First-principles data

Crystal  Method  Work of separation [J/m²]  Shortest distance across [Å]  Interface dipole [eV]
tetragonal Ca₄Sb₂O(001) on top of cubic PbS(100)  r²SCAN+rVV10  0.619  2.82  -0.0257